Calculated properties

unsupported 8-cation-layer (101) slab cleaved from ferroelectric o-HfO<sub>2</sub> (Pca21), 3 HCl added per 36 Å² cell on each of the two surfaces, polar c axis, (+) and (−) faces those of the as-cut slab | r²SCAN+rVV10 (remark: not checked against measurements; the film left that phase as it relaxed, and what it became depends on the search) | mean bond length of Cl bound to 1 cation (at the polarization's positive face) 2.48 Å | mean Bader charge of Cl bound to 1 cation (at the polarization's positive face) -0.65 e | average M–Cl_2c bond length on the positive polar face 2.59 Å | average net atomic charge (Bader) of chlorine with 2 cation neighbors at the polarization's positive face -0.68 e | average M–O_3c bond length on the positive polar face 2.09 Å | average net atomic charge (Bader) of oxygen with 3 cation neighbors at the polarization's positive face -1.30 e
freestanding (101)-oriented tetragonal ZrO<sub>2</sub> (P42/nmc) thin film with a thickness of 5 cation layers, hkl in the 3.6 × 3.6 × 5.2 Å cell setting, 1 HCl/45 Å² adsorbed on each face | r²SCAN+rVV10 (remark: not checked against measurements) | bond length averaged over surface chlorine atoms attached to 1 cation 2.45 Å | ⟨q<sub>Bader</sub>⟩ for surface Cl coordinated by 1 cation -0.67 e | average bond length of 3-fold coordinated surface O 2.16 Å | average Bader charge of surface O_3c -1.33 e | average bond length of 4-fold coordinated surface O 2.22 Å | average Bader charge of surface O_4c -1.34 e
unsupported 6-cation-layer (100) slab cleaved from ferroelectric o-Hf<sub>0.5</sub>Zr<sub>0.5</sub>O<sub>2</sub> (Pca21), c-axis polarization, alternating hafnium and zirconium planes, HCl uptake of 2 per 26 Å² per side | r²SCAN+rVV10 (remark: not checked against measurements) | mean bond length of Cl bound to 1 cation (at the polarization's positive face) 2.51 Å | mean Bader charge of Cl bound to 1 cation (at the polarization's positive face) -0.68 e | average M–Cl_2c bond length on the positive polar face 2.68 Å | average net atomic charge (Bader) of chlorine with 2 cation neighbors at the polarization's positive face -0.66 e | average M–O_3c bond length on the positive polar face 2.10 Å | average net atomic charge (Bader) of oxygen with 3 cation neighbors at the polarization's positive face -1.31 e